Li₅SbO₅ (C2/m), +3% uniaxial strain along [001], other dimensions held by DFT-PBEsol -> min. optical phonon freq. at Γ (imag. as negative) 132.6 cm^-1, average high-frequency dielectric constant 3.300, direction-averaged n(0) 1.817